Computed values

At the r²SCAN with a full core hole level, an O atom (neighbours Zn at 2.04 Å (which has 5 O), In at 2.08 Å (5 O), In at 2.14 Å (6 O), Zn at 2.22 Å (5 O)) in amorphous indium zinc oxide with an atomic In:Zn ratio of 2:1 (defect-free, melt-quenched sample 1, broadened by 1 eV, energy scale aligned to the experimental peak of ZnO) (remark: such values missed their lab check; a learned potential made the glass) shows a 5th peak energy in O K-XANES (of 5 peaks) of 544.6 eV.